Zn2InPN4(010) (Pmn2_1), terminated by Zn2N2 over N, from the bulk band edges by HSE => E_vac − E_VBM 5.99 eV
CaCuP2O7(001) (P2_1/c), terminated by O over Ca, from the bulk band edges by r²SCAN => E_vac − E_VBM 6.77 eV
PbSb2Te4(0001) (R-3m), terminated by Te over Sb, from the bulk band edges by r2SCAN+rVV10 => E_vac − E_VBM 4.80 eV
Ba7Zr(BO3)6(11-20) (R-3), terminated by a half layer of Ba2O2 over Ba, from the bulk band edges by r²SCAN => E_vac − E_VBM 3.81 eV
titanium(III) oxychloride(001) (Pmmn), terminated by Cl over Ti, from the bulk band edges by HSE => E_vac − E_VBM 6.61 eV
Zn8Se7S(110) (F-43m), terminated by Zn4Se4 over Zn4Se3S, from the bulk band edges by HSE => E_vac − E_VBM 6.35 eV
8H-zinc sulfide(10-10), terminated by Zn3S3 over Zn3S3, from the bulk band edges by r²SCAN => E_vac − E_VBM 6.55 eV; vs experiment: ZnS (phase not stated): ionisation energy = 7.5 eV
cesium bismuth bromide(10-10) (P-3m1), terminated by CsBr over 2 Br, from the bulk band edges by HSE => E_vac − E_VBM 6.23 eV
Ba2CaF6(001) (Immm), terminated by a half layer of CaF2 over 2 F, from the bulk band edges by r²SCAN => E_vac − E_VBM 7.49 eV
rhombohedral barium cyanamide(41-50), terminated by N over BaC (out of BaCN), a half layer of N, Ba, C, N (out of BaCN), BaC and N, from the bulk band edges by HSE => E_vac − E_VBM 4.76 eV
ZnFeIrO6(10-10) (P-31c), terminated by FeO2 (out of FeIrO4) over IrO2 (out of FeIrO4) and Zn2O4, from the bulk band edges by r²SCAN => E_vac − E_VBM 6.34 eV
Zn3BeS4(310) (P-43m), terminated by Zn (out of Zn2S2) over S, Zn2S (out of Zn2S2), S, Be (out of ZnBe) and S, from the bulk band edges by r²SCAN => E_vac − E_VBM 5.73 eV
Sr2AgIrO6 (P-1), (001) surface, ending in O over O and AgIrO, from the bulk band edges by r²SCAN => E_vac − E_VBM 6.11 eV
Tb3InS6(110) (Pnnm), terminated by a half layer of In2S4 over S, from the bulk band edges by HSE (remark: 4f levels left out) => E_vac − E_VBM 6.66 eV
scheelite-type calcium selenate(001), terminated by 2 O over CaSe, from the bulk band edges by HSE => E_vac − E_VBM 9.00 eV
Ca2NI (P63/mmc), (10-10) surface, ending in I (out of Ca2I) over 2 Ca (out of Ca2I) and 2 N, from the bulk band edges by HSE => E_vac − E_VBM 5.95 eV